First-principles data

Calculations on MgRhCuGa intermetallic in F-43m with HSE12s yield a C44 of 76.92 GPa and a polycrystalline Poisson's ratio ν (Hill average) of 0.364.
Calculations on BaSrIn intermetallic in F-43m with HISS yield a C44 of 4.78 GPa, a polycrystalline Poisson's ratio ν (Hill average) of 0.333, a v_L (polycrystal) of 2.614 km s⁻¹, a polycrystalline shear wave velocity of 1.308 km s⁻¹ and a Θ_D (elastic) of 119.9 K.
With PET-MAD-S 1.6 (machine-learned potential), we obtain for Nb4TaMo3 intermetallic in P4/mmm a C44 of 49.77 GPa, a polycrystalline Poisson's ratio ν (Hill average) of 0.316, a v_L (polycrystal) of 4.694 km s⁻¹, a polycrystalline shear wave velocity of 2.434 km s⁻¹ and a Θ_D (elastic) of 314.3 K.
With PET-OMat-S (machine-learned potential), we obtain for the strontium gold copper germanide SrAuCuGe2 in I-4m2 a C44 of 18.64 GPa, a polycrystalline Poisson's ratio ν (Hill average) of 0.338, a v_L (polycrystal) of 3.486 km s⁻¹, a polycrystalline shear wave velocity of 1.726 km s⁻¹ and a Θ_D (elastic) of 210.5 K.
Calculations on CdNbPt2 intermetallic in P4/mmm with PET-OMAD-S (machine-learned potential) yield a C44 of 73.97 GPa, a polycrystalline Poisson's ratio ν (Hill average) of 0.335, a v_L (polycrystal) of 4.029 km s⁻¹, a polycrystalline shear wave velocity of 2.006 km s⁻¹ and a Θ_D (elastic) of 263.8 K.
With MACE-MPA-0 (machine-learned potential), we obtain for Sc2Rh3In2 intermetallic in R-3m a C44 of 42.35 GPa, a polycrystalline Poisson's ratio ν (Hill average) of 0.314, a v_L (polycrystal) of 4.654 km s⁻¹, a polycrystalline shear wave velocity of 2.422 km s⁻¹ and a Θ_D (elastic) of 304.8 K.
With PET-OMAD-S (machine-learned potential), we obtain for WRu3Cu2 intermetallic in P4/mmm a C44 of 133.7 GPa, a polycrystalline Poisson's ratio ν (Hill average) of 0.337, a v_L (polycrystal) of 5.277 km s⁻¹, a polycrystalline shear wave velocity of 2.615 km s⁻¹ and a Θ_D (elastic) of 369.4 K.
With PET-OMat-S (machine-learned potential), we obtain for the barium platinum zinc germanide BaPtZn2Ge in I4mm a C44 of 26.38 GPa, a polycrystalline Poisson's ratio ν (Hill average) of 0.334, a v_L (polycrystal) of 3.354 km s⁻¹, a polycrystalline shear wave velocity of 1.676 km s⁻¹ and a Θ_D (elastic) of 199.8 K.
Calculations on InGeTe3 in P-31m with rVV10 yield a C44 of 8.18 GPa and a polycrystalline Poisson's ratio ν (Hill average) of 0.290.
Calculations on In3Al2As3Bi2 in R3m with GGA-PBEsol yield a C44 of 19.57 GPa, a polycrystalline Poisson's ratio ν (Hill average) of 0.295, a v_L (polycrystal) of 3.717 km s⁻¹, a polycrystalline shear wave velocity of 2.004 km s⁻¹ and a Θ_D (elastic) of 215.3 K.
With PET-OMAD-S (machine-learned potential), we obtain for TlPbTeBr in R3m a C44 of 13.66 GPa, a polycrystalline Poisson's ratio ν (Hill average) of 0.338, a v_L (polycrystal) of 2.288 km s⁻¹, a polycrystalline shear wave velocity of 1.132 km s⁻¹ and a Θ_D (elastic) of 116.0 K.
With PET-MAD-S 1.6 (machine-learned potential), we obtain for the tungsten iridium oxide WIr3O8 in R-3 a C44 of 152.0 GPa, a polycrystalline Poisson's ratio ν (Hill average) of 0.257, a v_L (polycrystal) of 6.108 km s⁻¹, a polycrystalline shear wave velocity of 3.494 km s⁻¹ and a Θ_D (elastic) of 537.6 K.
With GGA-PBEsol, we obtain for ZrMg2Ga intermetallic in I4/mmm a C44 of 24.78 GPa.
Calculations on ZnAu3 intermetallic in Pm-3m with DFT-LDA yield a C44 of 32.24 GPa, a polycrystalline Poisson's ratio ν (Hill average) of 0.438, a v_L (polycrystal) of 3.471 km s⁻¹, a polycrystalline shear wave velocity of 1.152 km s⁻¹ and a Θ_D (elastic) of 155.1 K.
Calculations on the strontium scandium antimonide SrScSb in I4/mmm with MACE-MPA-0 (machine-learned potential) yield a C44 of 23.76 GPa, a polycrystalline Poisson's ratio ν (Hill average) of 0.258, a v_L (polycrystal) of 4.019 km s⁻¹, a polycrystalline shear wave velocity of 2.295 km s⁻¹ and a Θ_D (elastic) of 243.8 K.
Calculations on Zr3NbPd2 intermetallic in P4/mmm with MACE-MPA-0 (machine-learned potential) yield a C44 of 31.74 GPa, a polycrystalline Poisson's ratio ν (Hill average) of 0.405, a v_L (polycrystal) of 4.323 km s⁻¹, a polycrystalline shear wave velocity of 1.728 km s⁻¹ and a Θ_D (elastic) of 216.5 K.
With PET-OMAD-S (machine-learned potential), we obtain for the cesium potassium indium chloride CsK2InCl6 in R-3 a C44 of 5.55 GPa, a maximum zone-centre vibrational frequency of the computational cell of 261.8 cm^-1, a mixing enthalpy with respect to R-3 K3InCl6 and R-3 Cs3InCl6 of 9.621 meV/atom, a polycrystalline Poisson's ratio ν (Hill average) of 0.336, a v_L (polycrystal) of 2.896 km s⁻¹ and a polycrystalline shear wave velocity of 1.439 km s⁻¹.
With PET-OMat-S (machine-learned potential), we obtain for MgGeBi2 in I-42d a C44 of 14.88 GPa, a polycrystalline Poisson's ratio ν (Hill average) of 0.349, a v_L (polycrystal) of 2.878 km s⁻¹, a polycrystalline shear wave velocity of 1.387 km s⁻¹ and a Θ_D (elastic) of 140.7 K.
With r²SCAN, we obtain for 2H-indium(III) arsenide a C44 of 23.43 GPa, a polycrystalline Poisson's ratio ν (Hill average) of 0.289, a hardness (Vickers, empirical estimate) of 4.284 GPa, a v_L (polycrystal) of 4.157 km s⁻¹, a polycrystalline shear wave velocity of 2.266 km s⁻¹ and a Θ_D (elastic) of 246.3 K. Experimentally, InAs (F-43m) has a Poisson's ratio of 0.3, a longitudinal speed of sound of 4.35 km/s and a transverse speed of sound of 2.35 km/s. Experimentally, InAs (cubic, F-43m) has a Debye temperature of 251 K. Experimentally, InAs (sphalerite, F-43m) has a Vickers hardness of 3.3 GPa.
Calculations on ScZnCoGa intermetallic in F-43m with GGA-PBEsol yield a C44 of 58.72 GPa, a polarization-averaged intraband plasma energy of 4.210 eV, an orientation-averaged ρλ product of 10.73 10⁻¹⁶ Ω m², a polycrystalline Poisson's ratio ν (Hill average) of 0.370, a v_L (polycrystal) of 4.973 km s⁻¹ and a polycrystalline shear wave velocity of 2.257 km s⁻¹.
With PET-OMat-S (machine-learned potential), we obtain for Nb4VCN4 in P-6m2 a C44 of 169.0 GPa, a polycrystalline Poisson's ratio ν (Hill average) of 0.237, a v_L (polycrystal) of 8.586 km s⁻¹, a polycrystalline shear wave velocity of 5.040 km s⁻¹ and a Θ_D (elastic) of 753.1 K.
With PET-OMAD-S (machine-learned potential), we obtain for ordered Ga0.2Al0.8N in I4/m a C44 of 274.0 GPa, a polycrystalline Poisson's ratio ν (Hill average) of 0.195, a v_L (polycrystal) of 10.41 km s⁻¹, a polycrystalline shear wave velocity of 6.404 km s⁻¹ and a Θ_D (elastic) of 1030 K.
With SevenNet-0 (machine-learned potential), we obtain for Ag2ScBO4 in I-4 a C44 of 18.16 GPa and a polycrystalline Poisson's ratio ν (Hill average) of 0.437.
Calculations on the indium gallium antimonide In5GaSb6 in P31m with PET-MAD-S 1.6 (machine-learned potential) yield a C44 of 17.58 GPa, a polycrystalline Poisson's ratio ν (Hill average) of 0.287, a hardness (Vickers, empirical estimate) of 3.274 GPa, a v_L (polycrystal) of 3.596 km s⁻¹, a polycrystalline shear wave velocity of 1.966 km s⁻¹ and a Θ_D (elastic) of 201.7 K.